DFT results

[r²SCAN+rVV10] HfO2 in the polar orthorhombic Pca2_1 structure with W replacing 6.25% of the cations and 3.12% of the cation sites left empty for charge compensation, unstressed, disorder represented by a single Hf29W2O64 quasirandom cell (remark: not checked against measurements): K_VRH = 197 GPa, shear modulus (Voigt–Reuss–Hill average) = 109 GPa
[HSE06] Al/V co-substituted Pca2₁ HfO2 (Al on 6.25% of cation sites, V on 6.25% of cation sites), unstressed, disorder represented by a single Hf28Al2V2O64 quasirandom cell (remark: not checked against measurements; the polar phase is strongly distorted; uncertain, as one strain is very soft): K_VRH = 117 GPa, shear modulus (Voigt–Reuss–Hill average) = 57 GPa
[HSE06] Sc-doped, O-deficient Pca2_1 Hf0.5Zr0.5O2 with Sc on 6.25% of cation sites and O vacancies on 1.56% (charge-compensating) plus 3.12% (uncompensated) of the O sites, unstressed, disorder represented by a single Hf15Zr15Sc2O61 quasirandom cell (remark: not checked against measurements): K_VRH = 204 GPa, shear modulus (Voigt–Reuss–Hill average) = 102 GPa
[HSE06] Lu/Nb co-substituted Pca2₁ HfO2 (Lu on 12.5% of cation sites, Nb on 12.5% of cation sites), unstressed, disorder represented by a single Hf24Lu4Nb4O64 quasirandom cell (remark: not checked against measurements): K_VRH = 190 GPa, shear modulus (Voigt–Reuss–Hill average) = 107 GPa